## silicon, C–F complex (C_{i}–F_{i}), charge -1, Cs symmetry, local vibrational mode: the 2nd highest of 3 found about its light atoms
HSE06 at r2SCAN's lattice results
remark: further local modes may be missing
harmonic mode frequency ω (64-site supercell, Brillouin zone sampled at one point): 939 cm^-1